Simulation summary

orthorhombic Li2Be2O3 (No. 36) was studied in DFT (r2SCAN), where its formation energy equals -2.4 eV/atom.
tetragonal Ce4AlSi3O16 (No. 115) was studied in DFT (r2SCAN), where its formation energy equals -3.2 eV/atom.
monoclinic Mg2HfTi2CN4 (No. 12) was studied in DFT (r2SCAN), where its formation energy equals -1.4 eV/atom.
Within r2SCAN+D4, Hf8Te7 (I4mm) is found to have a formation energy of -0.7 eV/atom.
Within r2SCAN+rVV10, orthorhombic ZnInBr3 (No. 62) is found to have a formation energy of -0.9 eV/atom.
Within DFT (r2SCAN), cubic Nb15MnC16 (No. 229) is found to have a formation energy of -0.6 eV/atom.
Within DFT (r2SCAN), cubic CoIrGa2 (No. 225) is found to have a formation energy of -0.3 eV/atom.
Sr3YbCl8 (Pm-3m) (no spin) was studied in HSE06+D3, where its formation energy equals -2.8 eV/atom.